According to r2SCAN molecular dynamics, the recoil ejection of GeF from the surface of p(2×2)-reconstructed Ge(100) slab (initially adsorbate-free, tilted dimers) with F added at a surface density of 12.5 nm⁻² (kick along the outward normal to the group GeF as a whole, which has 2 Ge-Ge and 2 Ge-F bonds to the surface and whose Ge lies 1.73 Å below the highest atom, 1.28 nm² cell at 0 K, one trajectory after a recoil of 5.754 eV) has a gain in potential energy (at 15.71 fs) of 0.99 eV, a gain in potential energy (at 33.33 fs) of 2.38 eV, a gain in potential energy (at 52.95 fs) of 2.70 eV, a gain in potential energy (at 75.83 fs) of 2.83 eV, a gain in potential energy (at 98.71 fs) of 3.01 eV and a gain in potential energy (at 121.6 fs) of 3.26 eV. At the DFT-HSE06 level, the $\mathrm{V_{La}}$-$\mathrm{F_{O}}$ complex in A-La$_{2}$O$_{3}$ (charge -3, spin 1/2, on the O site with 4 La at a mean 2.39 Å, about Cs symmetry, nucleus: La with 7 O at 2.35 to 2.80 Å, 3.76 Å from the atom with the most spin, mean of 2 alike) shows a net spin on the atom (in its Voronoi cell) of 0.063 electrons, a net p spin on the atom (in its PAW sphere) of 0.002 electrons, a net d spin on the atom (in its PAW sphere) of 0.027 electrons and a net f spin on the atom (in its PAW sphere) of 0.008 electrons. At the r2SCAN on HSE06 geometries level, C on O's site next to Hf on Zr's site in monoclinic ZrO2 (P21/c) (charge +1, spin 1/2, on the O site with 3 Zr at a mean 2.09 Å, about C1 symmetry, nucleus: Zr with 7 O at 2.04 to 2.29 Å, 3.15 Å from the atom with the most spin) shows a quadrupole coupling eQVzz/h of ⁹¹Zr of -27.4 MHz and a net spin on the atom (in its Voronoi cell) of 0.013 electrons. According to transition-state theory with Eckart tunneling on PBE0-D3(BJ)//ωB97X-D3(BJ), the gas-phase insertion NbH3Cp2 + SiF2 → NbH2(SiHF2)Cp2 (remark: the same calculation in ωB97M-V missed its lab check on rates; overstated, as the saddle lies below the reactants; may be far slower at low pressure) has a log10 of the rate constant in cm³ molecule⁻¹ s⁻¹ (100 °C, high-pressure limit) of -12.1, a log10 of the rate constant in cm³ molecule⁻¹ s⁻¹ (200 °C, high-pressure limit) of -12.7, a log10 of the rate constant in cm³ molecule⁻¹ s⁻¹ (300 °C, high-pressure limit) of -13.1 and a log10 of the rate constant in cm³ molecule⁻¹ s⁻¹ (400 °C, high-pressure limit) of -13.3. According to DFT-HSE06, the $\mathrm{La_{Al}}$-$\mathrm{Ge_{Al}}$ complex in corundum (Al$_{2}$O$_{3}$) (charge +2, spin 1/2, about C1 symmetry, nucleus: O with 4 Al at 1.84 to 1.98 Å, 2.74 Å from the atom with the most spin) has an isotropic ¹⁷O hyperfine coupling a of -4.15 MHz, an axial ¹⁷O hyperfine coupling b (A∥ = a + 2b) of -4.84 MHz, a quadrupole coupling eQVzz/h of ¹⁷O of 2.22 MHz, a field-gradient asymmetry η of 0.59, a net spin on the atom (in its Voronoi cell) of 0.026 electrons and a net s spin on the atom (in its PAW sphere) of 0.001 electrons. According to r2SCAN+rVV10//rev-vdW-DF2, the splitting of adsorbed CH$_{2}$CH into adsorbed CH$_{2}$C and one hydrogen adatom on the silicon-terminated (210) face of HfSi (axis lengths b < c < a) (remark: the same calculation in rev-vdW-DF2 missed its lab check) has an activation barrier from the adsorbed reactant of 0.93 eV. At the DD-PBE0 on HSE06 geometries level, the $\mathrm{F_{i}}$-$\mathrm{Zn_{Ga}}$ complex in wurtzite GaN (charge -1, spin 1/2, about Cs symmetry) shows a net spin on all the F atoms of 0.07 electrons, a net spin on all the Ga atoms of -0.01 electrons, a net spin on all the N atoms of 0.93 electrons and a net spin on all the Zn atoms of 0.00 electrons. At the ωB97M-V/SMD//B3LYP-D4 level, the H$_{2}$O$_{2}$-induced oxidation in water of the In–P linkage in an In(OH)$_{2}$(H$_{2}$O)–PH$_{2}$ cluster representing InP (4 further explicit waters, etchant at 1 mol/L, multistep oxidation) (remark: this method missed its lab check; probably too high, as this functional overestimates saddles with a long O-O bond; includes the metal's uptake of water; the metal may hold too few waters) shows a Gibbs energy of the first transition state relative to the separated reactants (P-O forms, O-O breaks and 2 H transfers, 25 °C) of 102.3 kJ/mol. At the rev-vdW-DF2 level, splitting of CCCHCO* into co-products CHCC* and CO* on the (100) face of iridium (remark: this method missed its lab check) shows an activation barrier from the adsorbed reactant of 0.83 eV. At the DFT-r2SCAN level, an O atom (bonded to 2 Ga and 1 Zn; 3.47 Å from the defect) at interstitial H (charge -1; as H on metal; nearest metals Zn at 1.7 Å, Zn at 1.7 Å, Ga at 3.1 Å, Ga at 3.2 Å and Ga at 3.4 Å) in amorphous Ga-Zn oxide (Ga:Zn = 1:1) (remark: such values missed their lab check; a learned potential made the glass; usually not the lowest form at this charge) shows a quadrupole coupling C_Q of ¹⁷O of 4.16 MHz and a field-gradient asymmetry η of 0.26. According to DFT-r2SCAN, the (110) surface of CeO$_{2}$ (Fm$\bar{3}$m) (fluorite-type structure, 15.4 Å slab, with a stepped cut in a cell of 3.85 × 10.88 Å, for the outermost O atom) (remark: may depend on the slab's thickness) has a Bader charge of -1.19 e and a shortest O-Ce distance of 2.318 Å. At the PBEsol ΔSCF on r2SCAN+rVV10 geometries level, a C atom (in C8H21N2Si; bonded to 3 H and C; one of 5 alike) of reacted SiH2(NHtBu)2 (split into C8H21N2Si (on Cu and O) and OH (with O from the slab, with no bond to the surface)) on clean Cu$_{2}$O(111) (coverage 0.81 per nm²) (remark: its lab check passed, but had no case like this; another termination may be more stable; the surface is metastable, as it has a lower form; includes a rearrangement of the slab; other products may be lower) shows a core-level C 1s binding energy (from the vacuum level of the adsorbate-free surface, calibrated to one measured line) of 289.69 eV.